Simulation summary

According to r2SCAN+rVV10, C49 ZrSi2 (001) with a fcc Pt (111) overlayer, lattice match 4 has a W_sep of 4.50 J m-2, a shortest nearest-neighbour distance across the interface of 2.31 Å and a work function of Pt minus that of ZrSi2 of 1.38 eV. At the r2SCAN+rVV10 level, NaCl-type NdSb (100) with an α-W (100) overlayer shows a W_sep of 3.59 J m-2, a shortest nearest-neighbour distance across the interface of 2.90 Å and a work function of W minus that of NdSb of 0.466 eV. According to r2SCAN+rVV10, rhombohedral SrNiF6 (11-20) with a rhombohedral NaHF2 (11-20) overlayer has a W_sep of 0.361 J m-2, a shortest nearest-neighbour distance across the interface of 2.30 Å and a potential step due to the interface dipole of -0.485 eV. According to r2SCAN+rVV10, tetragonal Ga2AsP (001) [zincblende (100)] with a cubic KMgF3 (100) overlayer has a W_sep of 0.691 J m-2, a shortest nearest-neighbour distance across the interface of 2.04 Å and a potential step due to the interface dipole of -0.557 eV.